Formula	Symmetry	Method	Remark	Result
lithium iron(III) pyrophosphate	#4	r2SCAN+U and HSE06	signs depend on the cell's orientation	piezoelectric strain coefficient (d34) 3.7 pC/N; piezoelectric strain coefficient (d36) -0.6 pC/N
CoO6RhSr	#1	r2SCAN+U and HSE06	signs depend on the cell's orientation	piezoelectric strain coefficient (d31) 2.3 pC/N; piezoelectric strain coefficient (d32) -2.4 pC/N; piezoelectric strain coefficient (d33) 0.7 pC/N; piezoelectric strain coefficient (d34) -0.3 pC/N; piezoelectric strain coefficient (d35) -2.1 pC/N; piezoelectric strain coefficient (d36) -1.8 pC/N
InSbSe	#8	r2SCAN+rVV10 and r2SCAN	signs depend on the cell's orientation	piezoelectric strain coefficient (d11) -7.2 pC/N; piezoelectric strain coefficient (d12) -0.1 pC/N; piezoelectric strain coefficient (d13) -3.0 pC/N; piezoelectric strain coefficient (d15) -5.3 pC/N; piezoelectric strain coefficient (d24) -5.2 pC/N; piezoelectric strain coefficient (d26) -10.9 pC/N
AuSe2Y	#31	r2SCAN+rVV10 and r2SCAN	signs depend on the cell's orientation	piezoelectric strain coefficient (d15) 16.9 pC/N; piezoelectric strain coefficient (d24) -35.5 pC/N; piezoelectric strain coefficient (d31) 10.1 pC/N; piezoelectric strain coefficient (d32) -8.1 pC/N; piezoelectric strain coefficient (d33) 4.0 pC/N